O at the Σ3 (111)[1-10] symmetric tilt grain boundary in bcc Ta, one solute atom per 0.76 nm² / r2SCAN (remark: this method missed its lab check) / impurity segregation energy at the preferred site with respect to an interstitial position in bulk Ta (negative = exothermic) -0.60 eV